DFT results

| compound | case | functional | remark | core-level O 1s binding-energy shift (relative to the same atom without the defect) [eV] | initial-state part of the O 1s shift (relative to the same atom without the defect) [eV] | final-state (screening) part of the O 1s shift (relative to the same atom without the defect) [eV] |
|---|---|---|---|---|---|---|
| monoclinic HfO2(001) on amorphous SiO2 | O atom (bonded to 1 Si at 1.58 Å and 1 Hf at 2.01 Å with an angle of 117°; 3.4 Å from the defect's centre; 0.3 Å into the amorphous SiO2 from the interface) at an O vacancy with 2 Al in place of 2 Hf beside it (charge +2; 1.2 Å into the monoclinic HfO2 from the interface) in a stack | PBEsol ΔSCF on HSE06 geometries | atoms' shifts narrowly missed their lab check; one small model of the interface; atoms move off their sites | -0.09 | -0.18 | 0.09 |